DFT results

| crystal | symmetry | method | result |
|---|---|---|---|
| Mg2MnNb2O8 | C2/c | r2SCAN+U | ΔHf -2.9 eV per atom |
| hexagonal GaNiLi | No. 194 | DFT (r2SCAN) | partial DOS of Ni 3d states at EF per eV and Ni atom 0.65; partial DOS of Ga 4s states at EF per eV and Ga atom 0.11; partial DOS of Ga 4p states at EF per eV and Ga atom 0.52 |
| orthorhombic Sn₃ZnNb₁₂ | No. 47 | DFT (r2SCAN) | imaginary dielectric function ε2 (interband only) at 0.5 eV 103; imaginary dielectric function ε2 (interband only) at 0.75 eV 62; imaginary dielectric function ε2 (interband only) at 1 eV 32; imaginary dielectric function ε2 (interband only) at 1.25 eV 35; imaginary dielectric function ε2 (interband only) at 1.5 eV 33; imaginary dielectric function ε2 (interband only) at 2 eV 27 |
| orthorhombic Cd₃SeS₂ | No. 43 | hybrid DFT (HSE06) | computed smallest valence-to-conduction band separation at the same k-point 1.89 eV; computed band gap including spin-orbit coupling 1.84 eV |